DFT results

r²SCAN gives tetragonal Pr2Pt2In [P4/mbm] (remark: 4f moments left out) a magnetic moment of 0.00 μB/atom.